| Compound | Space group | System | Theory | Remark | Result | experiment |
|---|---|---|---|---|---|---|
| MgSiTe3 | R3m, #160 | - | rev-vdW-DF2 | doubtful: it includes the strain energy of another functional's geometry | ΔHf -0.2 eV atom⁻¹ | - |
| CuPt-ordered InGaP2 | R3m | neutral Ga-on-In antisite, 28-atom cell, from the pure elements | DFT-PBE | doubtful: it includes the strain energy of another functional's geometry | formation energy -0.6 eV | - |
| dibismuth tritelluride | R-3m, #166 | 2D form, 2-layer | optB86b-vdW | - | electron affinity χ 4.6 eV | Bi2Te3 (R-3m): electron affinity = 5.2 eV |
| Ge2LaRu3 | P6/mmm, #191 | - | DFT-PBEsol | - | a 5.617 angstrom; c-axis lattice parameter 3.767 angstrom; ρ_calc 9.475 g/cm³; avg. NN distance rNN 2.612 angstrom; mean separation ⟨d⟩ between germanium and its 6 closest neighbors 2.485 angstrom | - |